Calculations on an In atom (neighbours O at 2.11, 2.15, 2.18, 2.21 and 2.36 Å; H at 1.84 Å; nearest metal Ga at 3.14 Å; 1.84 Å from the defect) at an O vacancy with one H 3.6 Å away (charge -1; as H on metal; the missing O was bonded to 3 In; the metals nearest to the vacant site are Ga at 1.7 Å, In at 1.7 Å, In at 2.3 Å, In at 3.1 Å and In at 3.1 Å) in non-crystalline In–Ga–Zn oxide with [In]:[Ga]:[Zn] = 3:1:1 with LAK on r2SCAN geometries (remark: such values missed their lab check, which had only other elements; a learned potential made the glass; it may ionize in a larger cell; metals trap two of the electrons, and in HSE06 such forms are almost never as stable as charge +1) yield a quadrupole coupling C_Q of ¹¹⁵In of 262 MHz and a field-gradient asymmetry η of 0.84.
Calculations on an In atom (bonded to 4 O; to 5 O without the defect; 2.71 Å from the defect) at an O vacancy (charge +2; the missing O was bonded to 3 In and 1 Zn; nearest metals In at 2.3 Å, In at 2.4 Å, In at 2.7 Å, Zn at 2.8 Å and Zn at 3.2 Å) in amorphous In-Zn-O with In:Zn = 1:5 with HSE06 on r2SCAN geometries (remark: such values missed their lab check, which had only other elements; a learned potential made the glass) yield a quadrupole coupling C_Q of ¹¹⁵In of 225 MHz.
Calculations on an In atom (bonded to 6 O; 3.97 Å from the defect) at interstitial H (charge -1; as a hydroxyl; nearest metals Ga at 2.2 Å, Ga at 2.3 Å, Ga at 2.3 Å, Ga at 2.6 Å and Ga at 2.7 Å) in amorphous In-Ga-O with In:Ga = 1:5 with HSE06 on r2SCAN geometries (remark: such values missed their lab check, which had only other elements; a learned potential made the glass; metals trap two of the electrons, and in HSE06 such forms are almost never as stable as charge +1; includes a lasting rearrangement of the glass) yield a quadrupole coupling C_Q of ¹¹⁵In of 181 MHz.
With HSE06 on r2SCAN geometries, we obtain for an In atom (bonded to 5 O; 3.86 Å from the defect) at interstitial H (charge +1; as a hydroxyl; nearest metals Zn at 2.4 Å, Zn at 2.4 Å, Zn at 2.6 Å, Ga at 2.8 Å and Zn at 2.8 Å) in non-crystalline In–Ga–Zn oxide with [In]:[Ga]:[Zn] = 1:3:6 (remark: such values missed their lab check, which had only other elements; a learned potential made the glass; includes a lasting rearrangement of the glass) a quadrupole coupling C_Q of ¹¹⁵In of 334 MHz.
With LAK on r2SCAN geometries, we obtain for an In atom (bonded to 5 O; 3.51 Å from the defect) at an O vacancy holding one H (charge -1; as H on metal; the missing O was bonded to 3 In and 1 Ga; nearest metals In at 1.8 Å, Ga at 1.9 Å, In at 2.4 Å, In at 2.8 Å and In at 3.4 Å) in non-crystalline In–Ga–Zn oxide with [In]:[Ga]:[Zn] = 10:1:1 (remark: such values missed their lab check, which had only other elements; a learned potential made the glass; it may ionize in a larger cell; metals trap two of the electrons, and in HSE06 such forms are almost never as stable as charge +1) a quadrupole coupling C_Q of ¹¹⁵In of -143 MHz.
Calculations on an In atom (bonded to 5 O at 2.07 to 2.31 Å) in amorphous In-Zn-O with In:Zn = 1:2 (defect-free, melt-quenched sample 6) with HSE06 on r2SCAN geometries (remark: such values missed their lab check, which had only other elements; a learned potential made the glass; the sign means little, as η is near 1) yield a quadrupole coupling C_Q of ¹¹⁵In of -200 MHz.
With r2SCAN, we obtain for an In atom (bonded to 6 O; 2.92 Å from the defect) at interstitial H (charge -1; as H on metal; nearest metals Ga at 1.7 Å, Zn at 1.7 Å, Ga at 2.4 Å, In at 2.9 Å and In at 2.9 Å) in amorphous In-Ga-Zn oxide (In:Ga:Zn = 3:2:1) (remark: such values missed their lab check, which had only other elements; a learned potential made the glass; usually not the lowest form at this charge) a quadrupole coupling C_Q of ¹¹⁵In of 190 MHz and a field-gradient asymmetry η of 0.80.
Calculations on an In atom (neighbours O at 2.07, 2.11, 2.11, 2.21 and 2.47 Å; nearest metal In at 3.05 Å; 2.14 Å from the defect) at an O vacancy (charge +2; the missing O was bonded to 3 In; nearest metals In at 2.1 Å, In at 2.1 Å, In at 2.7 Å, Zn at 3.0 Å and In at 3.8 Å) in amorphous In-Zn-O with In:Zn = 5:1 with HSE06 on r2SCAN geometries (remark: such values missed their lab check, which had only other elements; a learned potential made the glass) yield a quadrupole coupling C_Q of ¹¹⁵In of -356 MHz and a field-gradient asymmetry η of 0.76.
Calculations on an In atom (bonded to 5 O; 3.78 Å from the defect) at an O vacancy holding one H (charge -1; as H on metal; the missing O was bonded to 2 Ga and 1 Zn; nearest metals Zn at 1.6 Å, Ga at 1.7 Å, Ga at 1.9 Å, Ga at 3.2 Å and Ga at 3.2 Å) in non-crystalline In–Ga–Zn oxide with [In]:[Ga]:[Zn] = 1:4:1 with r2SCAN (remark: such values missed their lab check, which had only other elements; a learned potential made the glass; metals trap two of the electrons, and in HSE06 such forms are almost never as stable as charge +1) yield a quadrupole coupling C_Q of ¹¹⁵In of -293 MHz and a field-gradient asymmetry η of 0.70.
With LAK on r2SCAN geometries, we obtain for an In atom (bonded to 6 O; 2.54 Å from the defect) at interstitial H (charge -1; as a hydroxyl; nearest metals In at 2.4 Å, In at 2.5 Å, In at 2.5 Å, In at 2.9 Å and Ga at 3.2 Å) in amorphous In-Ga oxide (In:Ga = 2:1) (remark: such values missed their lab check, which had only other elements; a learned potential made the glass; it may ionize in a larger cell; metals trap two of the electrons, and in HSE06 such forms are almost never as stable as charge +1; includes a lasting rearrangement of the glass) a quadrupole coupling C_Q of ¹¹⁵In of -194 MHz.
With r2SCAN, we obtain for an In atom (bonded to 6 O; 3.19 Å from the defect) at an O vacancy holding one H (charge -1; as H on metal; the missing O was bonded to 4 In; nearest metals In at 1.7 Å, In at 2.3 Å, In at 2.4 Å, In at 2.7 Å and In at 3.2 Å) in amorphous In-Ga-O with In:Ga = 3:1 (remark: such values missed their lab check, which had only other elements; a learned potential made the glass; it may ionize in a larger cell; metals trap two of the electrons, and in HSE06 such forms are almost never as stable as charge +1) a quadrupole coupling C_Q of ¹¹⁵In of -225 MHz and a field-gradient asymmetry η of 0.56.
With HSE06 on r2SCAN geometries, we obtain for an In atom (with a share of the trapped electrons; neighbours O at 2.09, 2.10, 2.21, 2.32 and 2.49 Å; nearest metal In at 2.89 Å; 4.07 Å from the defect) at interstitial H (charge -1; as a hydroxyl; nearest metals Zn at 2.6 Å, In at 2.7 Å, In at 3.0 Å, In at 3.1 Å and In at 3.1 Å) in amorphous In-Ga-Zn oxide (In:Ga:Zn = 2:1:1) (remark: such values missed their lab check, which had only other elements; a learned potential made the glass; metals trap two of the electrons, and in HSE06 such forms are almost never as stable as charge +1; includes a lasting rearrangement of the glass) a quadrupole coupling C_Q of ¹¹⁵In of 279 MHz and a field-gradient asymmetry η of 0.63.
With LAK on r2SCAN geometries, we obtain for an In atom (bonded to 5 O; 3.89 Å from the defect) at an O vacancy (charge 0; the missing O was bonded to 2 Ga and 1 Zn; nearest metals Ga at 1.6 Å, Ga at 1.7 Å, Zn at 2.7 Å, Ga at 3.4 Å and Zn at 3.5 Å) in non-crystalline In–Ga–Zn oxide with [In]:[Ga]:[Zn] = 2:3:1 (remark: such values missed their lab check, which had only other elements; a learned potential made the glass; the sign means little, as η is near 1) a quadrupole coupling C_Q of ¹¹⁵In of 112 MHz.
Calculations on an In atom (bonded to 6 O at 2.06 to 2.47 Å) in In2O3 in the amorphous state (defect-free, melt-quenched sample 5) with HSE06 on r2SCAN geometries (remark: such values missed their lab check, which had only other elements; a learned potential made the glass) yield a quadrupole coupling C_Q of ¹¹⁵In of 283 MHz.
Calculations on an In atom (with a share of the trapped electrons; neighbours O at 2.15, 2.24, 2.32 and 2.34 Å; nearest metal In at 3.35 Å; 1.91 Å from the defect) at an O vacancy (charge 0; the missing O was bonded to 3 In and 1 Zn; nearest metals In at 1.9 Å, Zn at 2.3 Å, In at 2.4 Å, In at 2.5 Å and Zn at 2.8 Å) in amorphous In-Ga-Zn oxide (In:Ga:Zn = 2:1:3) with HSE06 on r2SCAN geometries (remark: such values missed their lab check, which had only other elements; a learned potential made the glass; it may ionize in a larger cell) yield a quadrupole coupling C_Q of ¹¹⁵In of -200 MHz and a field-gradient asymmetry η of 0.23.
Calculations on an In atom (bonded to 5 O and 1 H; to 6 O without the defect; 2.08 Å from the defect) at an O vacancy with one H 2.5 Å away (charge -1; as H on metal; the missing O was bonded to 3 In; the metals nearest to the vacant site are In at 1.9 Å, In at 2.2 Å, In at 2.4 Å, In at 2.5 Å and Ga at 3.6 Å) in non-crystalline In–Ga–Zn oxide with [In]:[Ga]:[Zn] = 5:1:6 with r2SCAN (remark: such values missed their lab check, which had only other elements; a learned potential made the glass; it may ionize in a larger cell; metals trap two of the electrons, and in HSE06 such forms are almost never as stable as charge +1; includes a lasting rearrangement of the glass) yield a quadrupole coupling C_Q of ¹¹⁵In of 243 MHz and a field-gradient asymmetry η of 0.89.